Formula, Space group, System, Functional, Remark, Result
HfO₂ on Si(001) with an interfacial SiO₂ layer, -, Hf atom (bonded to 5 O at 1.96 to 2.09 Å; 2.3 Å from the defect's centre; 1.1 Å into the amorphous HfO2 from the SiO2/HfO2 interface nearest the channel's upper face) at an O vacancy (charge +2; 2.7 Å into the amorphous HfO2 from the SiO2/HfO2 interface nearest the channel's upper face) in a stack, HSE06 hybrid DFT, one small model of the interface, q_IAO(Hf) in the ground state 1.64 e
"aqueous conversion of [HfCl3(H2O)4]⁺ (pentagonal bipyramidal, singlet) to [HfCl3(H2O)3]⁺ (octahedral, singlet)", -, balanced by liquid water, ωB97M-V/SMD//B3LYP-D4 with no outer waters, not checked against measurements, standard ΔG at 25 °C 7.6 kJ/mol
baddeleyite-type HfO₂, -, "(Lu_Hf + Y_Hf) complex, charge -1, spin 1/2, about C1 symmetry, nucleus: Lu with 7 O at 2.16 to 2.29 Å, part of the defect, 2.24 Å from the atom with the most spin", HSE06 hybrid DFT, this charge is never the stable one, site spin magnetisation (Voronoi-cell integration) -0.002 electrons; Ns↑ − Ns↓ in the atom's PAW sphere -0.001 electrons; atomic p spin population ρp (PAW sphere) -0.001 electrons; atomic d spin population ρd (PAW sphere) -0.007 electrons; f-electron spin density integrated over the atomic PAW sphere 0.005 electrons
amorphous indium gallium oxide with an atomic In:Ga ratio of 1:5, -, "O atom (bonded to 1 In and 2 Ga; 3.01 Å from the defect) (the lower in shift of 2 such) at interstitial H (charge -1; as H on metal; nearest metals Ga at 1.5 Å, In at 2.5 Å, Ga at 2.8 Å, Ga at 2.9 Å and Ga at 3.2 Å)", r2SCAN meta-GGA, "not checked against measurements; a learned potential made the glass; usually not the lowest form at this charge; without the cell's charged background, about 0.2 eV higher per unit of positive charge; with the core hole its sign may differ", "O 1s BE shift (initial state only) vs. mean O BE of the defect-free film -0.03 eV; O 1s binding energy shift in the initial-state approximation, relative to the same atom without the defect -0.25 eV"
zinc-blende GaP, #216, "Li_Ga defect, net spin 1 μB at charge -1 and 0 μB at charge -2", HISS, such values missed their lab check, vertical emission energy for radiative capture of an electron by the defect in charge state -1 1.54 eV; optical ionization energy (vertical) for hole detrapping from charge -1 1.00 eV
reaction Ni(iPr-amd)2(g) + Al(CH3)3(g) + 1/2 H2(g) → NiAl(s) + 2 CH3CH(CH3)NC(CH3)NC(CH3)CH3(g) + 3 CH4(g), -, "iPr-amd: N,N'-diisopropylacetamidinate", rev-vdW-DF2, "this method missed its lab check, putting depositions too far uphill", "electronic energy change of the reaction, ΔE -2.53 eV; Gibbs reaction energy at 200 °C, all gases at 1 bar each -4.30 eV; Gibbs reaction energy at 300 °C, all gases at 1 bar each -4.65 eV; Gibbs reaction energy at 400 °C, all gases at 1 bar each -4.99 eV"
B penetration TS at TiSi(210) (Si/Ti-terminated), -, "axes b < c < a, 1.0 B atoms/nm², between its most stable site on the surface and that up to 2.15 Å deep", rev-vdW-DF2, the saddle leads to a state with a displaced host atom, height of the boron atom over the uppermost atoms of the pristine surface 0.61 Å; r(B–nearest Si) 1.88 Å; r(B–nearest Ti) 2.07 Å; Bader effective charge of B -1.29 e
the reaction CH2CHCHC* → CHCHCHC* + H* on Mo/Si-terminated tetragonal MoSi2(110), -, -, rev-vdW-DF2, this method missed its lab check, forward activation barrier from the adsorbed reactant 0.71 eV
gaseous Al(OSiH3), -, name: (siloxo)aluminium, binary-encounter-Bethe (BEB) theory on G0W0 levels//ωB97X-D3(BJ), not checked against measurements, total cross section for ionization by electron impact at 10 eV 0.218 Å²; total cross section for ionization by electron impact at 12 eV 0.814 Å²; total cross section for ionization by electron impact at 15 eV 2.17 Å²; total cross section for ionization by electron impact at 20 eV 4.44 Å²; total cross section for ionization by electron impact at 30 eV 7.22 Å²; total cross section for ionization by electron impact at 50 eV 9.04 Å²
cerium-doped R3m InGaZnO₄ with a dopant concentration of 1.4×10²¹ cm⁻³ (11.1% of the indium sites), -, "crystal with Ga and Zn in separate layers, periodic array of neutral dopants, at the undoped r2SCAN lattice, no spin-orbit coupling", r2SCAN meta-GGA, "not checked against measurements; dopant states pin the Fermi level, so the carrier count is an estimate", impurity potential seen by electrons 1.51 eV from EC at a crystal momentum transfer of 0.73 Å⁻¹ (rms matrix element × V_cell) 31 eV Å³
low-density a-InGaZnO₄ (ρ = 4.75 g/cm³), -, "O atom (neighbours Zn at 1.82 Å (which has 3 O), In at 2.10 Å (5 O), In at 2.23 Å (5 O); 3.91 Å from the defect) at an O vacancy (charge 0; the missing O was bonded to 3 In and 1 Ga; nearest metals In at 2.0 Å, Ga at 2.0 Å, In at 2.2 Å, In at 2.5 Å and Zn at 3.5 Å), 1 eV broadening, energy scale calibrated to ZnO's measured peak", r2SCAN with half a core hole, such values missed their lab check; a learned potential made the glass, position of the 5th of 5 absorption peaks at the O K edge 546.7 eV
"amorphous Si₂N₂O slab with 1.7 NH₂/nm², 3.4 OH/nm² and 3.4 NH/nm² on its surface", -, "O atom (bonded to N and Si of the surface) of adsorbed atomic O, coverage 0.85 per nm²", r2SCAN ΔSCF on r2SCAN+rVV10 geometries, "its lab check passed, but had no case like this; one small patch, and a learned potential made the glass; the surface is metastable, as it has a lower form; a bond of the surface opens", "EB(O 1s) (adsorbate-free surface E_vac = 0, calibrated to one experimental line) 537.09 eV; O 1s relative binding energy (substrate line set to zero) 0.74 eV; O 1s core-level shift excluding final-state screening, relative to the same line of the substrate 0.84 eV; relaxation contribution to the O 1s chemical shift with respect to the substrate peak -0.10 eV"
monolayer MgBr₂ on monolayer GaSe in antiparallel AbbA CbA stacking, -, "sites lettered from the bottom, anions in capitals, strained to a common lattice", DFT-LDA, not checked against measurements, relative stacking energy (AbbA BaC set to zero) -0.16 meV per unit cell; spacing of the atomic planes bounding the van der Waals gap 3.139 Å; electrostatic potential jump from the vacuum below to the vacuum above 147.4 mV; ω_shear (rigid layers) 14.4 cm-1; rigid-layer breathing mode frequency 27.6 cm-1
"the aqueous conversion of [Sr(C3H2O4)(OH)(H2O)5]⁻ (roughly dodecahedral, singlet, ligand bound by 2 carboxyl O) to [Sr(C3H2O4)(OH)(H2O)4]⁻ (capped trigonal prismatic, singlet, ligand bound by 2 carboxyl O)", -, "balanced by liquid water; ligand, in any protonation state: malonate", r2SCAN-D4/SMD//B3LYP-D4 with no outer waters, not checked against measurements, standard ΔG at 25 °C -2.8 kJ/mol
diffusion of the interstitial C along the coincidence interface of Al3Sc(111) with N-terminated wurtzite AlN(000-1), -, "matched at 4:13 surface cells, rotated by 13.9°, AlN strained by 3.2% and 3.2%", DFT (PBEsol), the same calculation in r2SCAN missed its lab check; an idealized interface, point-defect segregation energy from bulk Al₃Sc (negative if exothermic) -1.17 eV
"substrate-free HfO₂ film with a thickness of 6 cation layers, cut parallel to the (111) plane of the polar Pca21 crystal", -, "polar axis c, with 1 × (OH⁻ added on the positive face and H⁺ added on the negative face), doped with 2 Al for Hf and 1 O vacancy per 45 Å² cell, dopants in the outermost cation layer at the polarization's negative face", one-shot HSE06 on r2SCAN+rVV10 orbitals and geometries, the same calculation in r2SCAN+rVV10 missed its lab check; includes a lasting rearrangement of the host; the doped film is only metastable with the dopants in the middle, E(Al in the given layer) − E(Al at the film center) -0.786 eV per Al
hydroxylated α-Al₂O₃(0001) slab carrying 15.3 bridging OH groups per square nanometer of surface, -, "O atom (bonded to C and Ta; accepting 2 H bonds from O; one of 5 alike) of intact adsorbed Ta(OEt)5, coverage 0.73 per nm²", PBEsol ΔSCF on r2SCAN+rVV10 geometries, "its lab check passed, but had no case like this", "EB(O 1s) (adsorbate-free surface E_vac = 0, calibrated to one experimental line) 535.83 eV; O 1s relative binding energy (substrate line set to zero) 1.48 eV"
monocation [Cu(C₆H₁₈N₄)]⁺ in water solution, -, "roughly tetrahedral, singlet, ligand bound by 4 amine N; ligand, in any protonation state: triethylenetetramine", ωB97M-V/SMD//B3LYP-D4 with no outer waters, -, q_IAO(Cu) 0.67 e; intrinsic atomic orbital charge on the triethylenetetramine ligand 0.33 e; max q_IAO(H) 0.324 e
fluorinated (1̄11)-oriented slab of monoclinic ZrO₂ with 18.0 × 10¹⁴ fluorine atoms per cm², -, "reaction Zr* + 4 F* + 3 Hhfac(g) → Zr vacancy + ZrF(hfac)3(g) + 3 HF(g) at a top Zr atom (originally bonded to 6 F; already out on the surface, 6.4 Å from its lattice site), in a rebuilt form of the surface, 1.33 nm² cell", ωB97M-V//r2SCAN+rVV10, "r2SCAN+rVV10 missed its lab check on which materials etch; the surface has many rebuilt forms, and lower ones may exist; the surface is metastable, as it has a lower form", overall reaction energy per atom removed 1.90 eV
amorphous Al₂O₃/amorphous InGaZn₄O₇ heterostructure, -, O atom (bonded to 2 Al at 1.85 to 1.98 Å and 2 Zn at 2.03 to 2.05 Å; 2.2 Å from the defect's centre; 0.3 Å into the amorphous Al2O3 from the interface) at an O vacancy (charge +2; 0.1 Å into the amorphous Al2O3 from the interface) in a stack, HSE06 ΔSCF, atoms' shifts narrowly missed their lab check; one small model of the interface; includes a wider rearrangement of the stack, "EB(O 1s, with defect) − EB(O 1s, same atom without defect) 1.00 eV"
monoclinic ZrO₂, -, "(Si_Zr + Oᵢ) complex, charge +1, spin 1/2, about C1 symmetry", HSE06 hybrid DFT, -, total spin population on the O atoms 1.01 electrons; total spin population on the Si atoms -0.01 electrons; total spin population on the Zr atoms 0.00 electrons
Re monomer on Ti(0001), -, unreacted with the surface, DFT (PBEsol), the same calculation in r2SCAN+rVV10 missed its lab check; includes a change of the slab's own moment; the program warned about an electronic state; the slab's magnetism may be an artefact, "energy gain on adsorption of an isolated atom, E(slab) + E(free atom) − E(adatom/slab) 7.46 eV"
V_O defect in the interface region of a-La₂O₃ on a-HfO₂, -, "5.4 Å into the amorphous HfO2 from interface 1, at a site bonded to 3 Hf", HSE06 hybrid DFT, one site in one model; the carrier is trapped on other atoms nearby; this method missed its lab check, "isotropic hyperfine coupling constant A_iso of the 177Hf nucleus with the most spin density, charge state -1 -11.9 MHz"
gaseous SiO(OH)2, -, name: dihydroxooxosilicon, binary-encounter-Bethe (BEB) theory on G0W0 levels//ωB97X-D3(BJ), not checked against measurements, total cross section for ionization by electron impact at 12 eV 0.0849 Å²; total cross section for ionization by electron impact at 15 eV 0.659 Å²; total cross section for ionization by electron impact at 20 eV 2.21 Å²; total cross section for ionization by electron impact at 30 eV 4.70 Å²; total cross section for ionization by electron impact at 50 eV 7.13 Å²; total cross section for ionization by electron impact at 70 eV 7.93 Å²